First-principles data

- bare CoSi2(111), ending in a Si-Co-Si trilayer, surface Co atom (bonded to 7 Si, and to O of the adsorbate; 0.7 Å below the adsorbate-free surface's top heavy atom) beside intact adsorbed HCHO, coverage 0.91 per nm²: r2SCAN on r2SCAN+rVV10 geometries Bader charge of Co (ground state) -0.84 e, Bader charge of Co (with the core hole, counting its charge) -0.59 e
- adsorbed H2S on a hydroxylated wurtzite ZnO(10-10) slab with 3.0 terminal OH, 3.0 bridging OH and 3.0 H2O per square nanometre, undissociated, 0.75 molecules/nm²: r2SCAN+rVV10 (remark: not checked against measurements; at best metastable, as a reacted form is lower in r2SCAN+rVV10) adsorption energy (negative if bound) -0.40 eV
- InGaZnO4 [P2/m], Ta on Ga's site, Ga and Zn ordered in rows, charge +2, atom: Zn with 4 O at 1.92 to 2.07 Å, 3.3 Å from the defect: r²SCAN Bader charge of Zn (ground state) 1.32 e, change in the Bader charge of Zn (from the perfect crystal) -0.01 e
- cyclo-[CCHCHCHCHCH] on Si-terminated Mo3Si(110): rev-vdW-DF2 (remark: this method missed its lab check) formation energy (against CH4(g) and H2(g)) 6.13 eV
- polar o-HfO2 with 50% of the cations replaced by Zr, zero pressure, single Hf16Zr16O64 SQS realization, uniform (no nucleation or domain walls) switching via Pbcm with through-plane O displacement past the cations: GGA-PBEsol (remark: not checked against measurements) switching barrier 152.3 meV per formula unit, energy of the reversed state relative to the start, with the dopants left in place 0.0 meV per formula unit, spontaneous polarization (half the charge switched along c) 66.9 μC/cm²
- the reaction CH2OH* → HCHO* + H* on Al-terminated γ-TiAl(110): r2SCAN+rVV10//rev-vdW-DF2 (remark: the same calculation in rev-vdW-DF2 missed its lab check; the slab's lower magnetic state isn't used) activation barrier from the adsorbed reactant 0.61 eV
- Al(C2H5)Cl2 adsorbed on NiAl(110) exposing both Al and Ni atoms: rev-vdW-DF2 shortest bond from adsorbate Al to surface Ni 2.37 Å, shortest bond from adsorbate Al to surface Al 3.10 Å, shortest bond from adsorbate Cl to surface Al 2.45 Å, Al-C bond length within the adsorbate 1.97 Å, C-C bond length within the adsorbate 1.53 Å, Al-Cl bond length within the adsorbate 2.31 Å
- Al2O3, recoiling Al atom, corundum phase, 190 atoms, 0 K, recoil atom 6-fold coordinated by O, initial velocity at ≈3° to [11-20] and 29° to the vector toward a coordinating atom, along a line passing 0.2 Å from the Al atom 4.8 Å in front: r2SCAN molecular dynamics (remark: not checked against measurements) energy stored in the relaxed damage (after a recoil of 42.8 eV) 6.00 eV